Compound  Case  Functional  Remark  Initial-state term of ΔE_B(O 1s) relative to the substrate line [eV]
α-cristobalite SiO2(101) with 4.9 single silanols per nm²  O atom (in C3H9O4Si; bonded to 2 O) of the adsorbed product of the step O-SiMe2(OMe)* + O3 → O-SiMe(OMe)(OOOMe)* (earlier: SiMe2(OMe)2 binds at O-H and loses OMe as MeOH), coverage 0.61 per nm²  r2SCAN ΔSCF on r2SCAN+rVV10 geometries  its lab check passed, but had no case like this; the product may have lower forms  3.39